free sheet of graphene, one impact of a neutral 25 eV Ar atom, normal incidence, impact parameters 1.10 and 1.11 Å to two top-layer C atoms, slab at 0 K, depth measured from the topmost host atom, positive inward; r2SCAN molecular dynamics (remark: one trajectory, not a mean); projectile–nearest-atom separation at 72.3 fs 3.37 Å; projectile–nearest-atom separation at 95.7 fs 3.80 Å
pristine W(100), one impact of a neutral 8 eV He atom, normal incidence, impact parameters 1.81 and 1.89 Å to two top-layer W atoms, slab at 0 K, depth measured from the topmost host atom, positive inward; r2SCAN molecular dynamics (remark: one trajectory, not a mean); projectile–nearest-atom separation at 0.7 fs 3.52 Å; projectile–nearest-atom separation at 4 fs 2.98 Å; projectile–nearest-atom separation at 7.4 fs 2.50 Å; projectile–nearest-atom separation at 10.8 fs 2.10 Å; projectile–nearest-atom separation at 14.6 fs 1.86 Å; projectile–nearest-atom separation at 19.1 fs 1.76 Å